Calculated properties

| formula | system | functional | remark | result |
|---|---|---|---|---|
| amorphous InGaZnO₄ | O atom (bonded to 1 Ga and 3 Zn; to 1 Ga and 2 Zn without the defect; 3.44 Å from the defect) at interstitial H (charge -1; as a hydroxyl; nearest metals Zn at 2.4 Å, Zn at 2.5 Å, Zn at 2.6 Å, In at 2.6 Å and Ga at 2.8 Å) | DFT (r2SCAN) | such values missed their lab check; a learned potential made the glass; it may ionize in a larger cell; metals trap two of the electrons, and in HSE06 such forms are almost never as stable as charge +1 | ¹⁷O quadrupole coupling C_Q (eQV_zz/h) -3.72 MHz; η (EFG) 0.62 |
| a-InGaZnO (In:Ga:Zn = 10:1:1) | O atom (bonded to 3 In at 2.06 to 2.11 Å) (the higher in coupling of 2 such), defect-free, quenched sample 1 | HSE06 on r2SCAN geometries | such values missed their lab check; a learned potential made the glass | ¹⁷O quadrupole coupling C_Q (eQV_zz/h) 6.32 MHz |